With HSE06 + one-dimensional multiphonon theory, we obtain for substitutional silver on the gallium site in InGaZnO4 (space group P2/m, monoclinic) (with its cations ordered, net spin 1 μB at charge +1 and 0 μB at charge 0) (remark: other routes probably dominate; such values missed their lab check badly, and real capture can be far faster) a hole capture cross-section σ_p at room temperature via direct multiphonon emission, defect charge q = 0 before capture of 3.3e-18 cm², a hole capture cross-section σ_p at 150 K via direct multiphonon emission, defect charge q = 0 before capture of 1.5e-18 cm², a hole capture cross-section σ_p at 450 K via direct multiphonon emission, defect charge q = 0 before capture of 4.6e-18 cm², a hole capture coefficient C_p at room temperature by direct multiphonon capture, initial charge state 0 of 2.7e-11 cm³/s and an activation energy of the hole capture cross section near 300 K for charge state 0 of 0.03 eV.